Crystal, System, Functional, Remark, Result
decomposition of surface-bound SiH2 to surface-bound SiH and hydrogen adatom on Mo(111), -, optB88-vdW//rev-vdW-DF2, not checked against measurements, "energy change of the surface reaction, each species adsorbed on its own -0.32 eV"
bare Cu(111) surface, "reaction [C4H10O3P]* + MoCl5 → Cl* + [C4H10O3P]MoCl4* at a full inhibitor layer of butylphosphonic acid (bound by BuPO3H2 → PC4H10O3* + ½ H2; 5.4 per nm²), less one molecule per cell,, 1.48 nm² cell", rev-vdW-DF2//r2SCAN+rVV10, not checked against measurements; the reference layer relaxed to a lower form, "reaction energy before product desorption, relative to the separated reactants 0.04 eV"
oxygen-assisted abstraction HCOOH* + O* → HCOO* + OH* on Ru(0001) precovered with 11.8 O per nm², 1.02 nm² cell, optB88-vdW//rev-vdW-DF2, not checked against measurements, "energy change of the surface reaction, each species adsorbed on its own -0.14 eV"
the reaction CHC* → CH* + C* on Rh(211), -, optB88-vdW//rev-vdW-DF2, not checked against measurements, "energy change of the surface reaction, each species adsorbed on its own 0.11 eV"
bare W(110) surface, "reaction [C8H20NSi]* + HfCl4 → Cl* + [C8H20NSi]HfCl3* at a full inhibitor layer of butyl(dimethylamino)dimethylsilane (bound by SiMe2(nBu)(NMe2) → SiC8H20N* + ½ H2; 2.0 per nm²), less one molecule per cell,, 1.48 nm² cell", r2SCAN+rVV10, not checked against measurements, "reaction energy before product desorption, relative to the separated reactants 0.04 eV"
amorphous SiO2 with 4.1 OH per nm², "reaction [C4H10O3P]* + Mo(PhEt)2 → [C4H10O3P]Mo(PhEt)* + PhEt (Mo(PhEt)2 = bis(ethylbenzene)molybdenum) at a full inhibitor layer of butylphosphonic acid (bound by BuPO3H2 + OH* → PC4H10O3* + H2O; 3.4 per nm²), less one molecule per cell,, 1.45 nm² cell", optB88-vdW//r2SCAN+rVV10, not checked against measurements; one patch of a glass that a learned potential made; the slab has a lower form, net reaction energy with reactants and products at infinite separation 2.23 eV
the reaction AlH2(Cp)* → AlH2* + (Cp)* on Al-terminated θ-CuAl2(001), -, RPBE//rev-vdW-DF2, this method puts whole depositions too far uphill, "energy change of the surface reaction, each species adsorbed on its own 0.09 eV"
reaction Ir(MeCp)(chd)* → Ir(cyclo[C(CH2)CHCHCHCH])(chd)* + H* on Ir(111), "chd: 1,3-cyclohexadiene", RPBE//rev-vdW-DF2, this method puts whole depositions too far uphill, "energy change of the surface reaction, each species adsorbed on its own -1.71 eV"